Simulation summary

At the r²SCAN level, the Ir adatom on fcc Ir(111) (ideal cut) (remark: this method missed its lab check; uses lower magnetic states in which it wasn't relaxed) shows an energy barrier to migration of 0.36 eV and an activation energy of diffusion, formation plus migration of 2.20 eV.
According to r²SCAN, migration of the H interstitial in alpha-Ti (path: the lowest for long-range travel) has an E_mig of 0.55 eV.
At the PBEsol level, the Zr adatom on Al-terminated D023 Al3Zr(110) (ideal cut, lowest-energy termination) (remark: the same calculation in r2SCAN missed its lab check on pure metals' adatoms; its lowest form is Zr on Al's site plus Al adatom; a lower path may exist) shows a migration energy E_m for motion across [-110] of 1.44 eV, a diffusion activation energy normal to [-110], including the defect formation energy, for the stoichiometric crystal at 300 °C of 2.99 eV and a saddle-point energy for migration across [-110] relative to the path's lowest metastable state of 1.22 eV.
According to r²SCAN, Ni on Si's site paired with one Si vacancy in Ni3Si (space group Pm-3m) (remark: this method missed its lab check on diffusion in compounds; uses lower magnetic states in which it wasn't relaxed) has an E_mig of 2.05 eV, an activation energy for diffusion (formation + migration), stoichiometric crystal at 300 °C of 5.00 eV and a diffusion barrier with the lowest metastable state along the pathway as the energy zero of 1.95 eV.
At the r²SCAN level, diffusion of the Al vacancy along the Σ7 (321)[-111] symmetric tilt grain boundary in CsCl-type NiAl (remark: not checked against measurements) shows a migration energy along [-111] of 1.45 eV, a migration energy along [1-45] of 1.45 eV, an excess migration barrier over bulk for the easiest direction of -0.54 eV and a migration barrier in the easiest direction minus the bulk's, plus the segregation energy of -1.05 eV.
According to r²SCAN, migration of the N interstitial in face-centered cubic Au (path: the lowest for long-range travel) has an E_mig of 0.67 eV.
At the PBEsol level, an adsorbed Si atom on Si-terminated LaSi2(112) (ThSi2 structure) (ideal cut, lowest-energy termination) (remark: the same calculation in r2SCAN missed its lab check on pure metals' adatoms; a lower path may exist; this ideal face wouldn't be stable in equilibrium) shows a migration energy along [-110] of 1.41 eV.
At the RPBE level, Al self-adatom on fcc Al(111) (ideal cut) (remark: the same calculation in r2SCAN missed its lab check) shows an energy barrier to migration of 0.04 eV and an activation energy of diffusion, formation plus migration of 0.87 eV.
At the DD-PBE0 level, diffusion of the pair of substitutional Cr and a vacancy on Al sites along the (10-14) twin boundary in corundum Al2O3 (charge -3) (remark: not checked against measurements; no finite-size charge correction; the two grains differ in potential) shows a migration energy along [-12-10] of 2.53 eV, a migration energy along [-2021] of 2.43 eV and an excess migration barrier over bulk for the easiest direction of -0.60 eV.
At the DD-r²SCAN level, migration of the Li interstitial in cuprite Cu2O (path: the lowest for long-range travel, charge +1) (remark: not checked against measurements) shows an E_mig of 0.03 eV, a migration volume ΔV_m = ∂E_m/∂P of 2.0 Å3, a biaxial strain sensitivity of the activation energy for migration, (001) plane, tension positive, signed minimum over orientations of -11 meV/%, a dE_m/dε for in-plane biaxial strain, (001) plane (ε > 0 in tension, max. over orientations) of 8 meV/%, a (∂E_m/∂ε)_min over orientations, uniaxial stress along [110], tension positive of -21 meV/% and a (∂E_m/∂ε)_max over orientations, uniaxial stress along [110], tension positive of 15 meV/%.
According to r²SCAN, diffusion of the interstitial O in bulk CsCl-type RuAl (remark: not checked against measurements) has an E_mig of 1.60 eV.
At the optB86b-vdW on r²SCAN geometries level, migration of the Na interstitial in cubic Hf1 N1 (space group Fm-3m) (remark: not checked against measurements) shows a 3D migration barrier of 1.26 eV and an E_sol of Na at the highest saddle point (μ_Na = E_bulk) of 10.91 eV.
According to HSE06, diffusion of the In_Si-V_Si complex in diamond cubic Si (space group Fd-3m) (path: the lowest for long-range travel, charge 0) has an E_mig of 2.38 eV.
At the RPBE level, a surface Al vacancy on C2/m CuAl(100) with Al/Cu termination (ideal cut, lowest-energy termination, cell with β = 125°) (remark: the same calculation in r2SCAN missed its lab check on pure metals' adatoms; its lowest form is Al vacancy plus Cu vacancy plus Cu adatom; this ideal face wouldn't be stable in equilibrium) shows a migration energy along [0-10] of 0.63 eV, an E_f + E_m, diffusion ∥ [0-10], stoichiometric, 300 °C of 1.33 eV, a migration barrier along [0-10] relative to the lowest metastable state on the path of 0.61 eV, an energy difference ΔE (saddle point minus unreconstructed defect) for the [0-10] migration path of 0.43 eV, a migration energy E_m for motion across [0-10] of 1.53 eV and a diffusion activation energy normal to [0-10], including the defect formation energy, for the stoichiometric crystal at 300 °C of 2.23 eV.
According to RPBE, migration of the F interstitial in CaF2-type NiSi2 (path: the lowest for long-range travel) (remark: not checked against measurements) has an E_mig of 0.95 eV, a migration volume ΔV_m = ∂E_m/∂P of 8.0 Å3, a biaxial strain sensitivity of the activation energy for migration, (001) plane, tension positive, signed minimum over orientations of -111 meV/%, a dE_m/dε for in-plane biaxial strain, (001) plane (ε > 0 in tension, max. over orientations) of 3 meV/%, a (∂E_m/∂ε)_min over orientations, uniaxial stress along [100], tension positive of -37 meV/% and a (∂E_m/∂ε)_max over orientations, uniaxial stress along [100], tension positive of 30 meV/%.
At the HSE06 level, migration of the Pt interstitial in quartz (SiO2) (space group P3221) (path: the lowest for long-range travel along one line, charge 0) (remark: not checked against measurements) shows an E_mig of 0.44 eV.
According to r²SCAN, migration of the Ar interstitial in diamond-cubic Ge (space group Fd-3m) (path: the lowest for long-range travel, charge 0) has an E_mig of 1.27 eV.
At the RPBE level, O migration by the vacancy mechanism in rock-salt TiC (space group Fm-3m) (path: the lowest for long-range travel, on C's site, paired with a vacancy of C) (remark: not checked against measurements) shows an E_mig of 3.00 eV.
At the optB86b-vdW on r²SCAN geometries level, migration of the Ti interstitial in cubic C1 Ta1 (space group Fm-3m) (remark: not checked against measurements) shows a 3D migration barrier of 0.64 eV and an E_sol of Ti at the highest saddle point (μ_Ti = E_bulk) of 9.41 eV.
According to RPBE+D4, diffusion of the Co self-interstitial in bulk B20 CoSi (remark: the same calculation in r2SCAN missed its lab check; not relaxed in its magnetic state) has an E_mig of 1.32 eV.
According to RPBE, the Al adatom on Al/Ti-terminated D022 Al3Ti(112) (ideal cut) (remark: the same calculation in r2SCAN missed its lab check on pure metals' adatoms; uses lower magnetic states in which it wasn't relaxed; this ideal face wouldn't be stable in equilibrium) has a migration energy along [11-1] of 0.61 eV, an E_f + E_m, diffusion ∥ [11-1], stoichiometric, 300 °C of 1.09 eV, a migration energy E_m for motion across [11-1] of 0.54 eV, a diffusion activation energy normal to [11-1], including the defect formation energy, for the stoichiometric crystal at 300 °C of 1.02 eV and a saddle-point energy for migration across [11-1] relative to the path's lowest metastable state of 0.17 eV.
According to PBEsol, the Ti adatom on Mn5Si3-structured Ti5Si3(0001) with mixed Si–Ti termination (ideal cut, lowest-energy termination) (remark: the same calculation in r2SCAN missed its lab check on pure metals' adatoms; uses lower magnetic states in which it wasn't relaxed) has an energy barrier to migration of 1.42 eV and a diffusion activation energy Q = E_f + E_m, stoichiometric crystal at 300 °C of 1.58 eV.
According to RPBE, the Cu adatom on Al-terminated D513 Cu2Al3(0001) (ideal cut) (remark: the same calculation in r2SCAN missed its lab check on pure metals' adatoms; no saddle was resolved above the path's highest minimum; the saddle point is unconfirmed; another, rearranged cut of this plane is lower; this ideal face wouldn't be stable in equilibrium) has an energy barrier to migration of 1.08 eV.
At the PBEsol level, Si_ad on Si/Ti-terminated C49-TiSi2(001) (ideal cut) (remark: the same calculation in r2SCAN missed its lab check on pure metals' adatoms; this ideal face wouldn't be stable in equilibrium) shows a migration energy along [100] of 0.45 eV, a migration barrier along [100] relative to the lowest metastable state on the path of 0.01 eV, a migration energy E_m for motion across [100] of 1.64 eV and a saddle-point energy for migration across [100] relative to the path's lowest metastable state of 1.20 eV.